r2SCAN predicts that CaZrSeO6 (P312) (-1.6% biaxial strain in the (11-20) plane) (remark: doubtful) has a hole effective mass (harmonic mean over directions) of 4.928 m_0.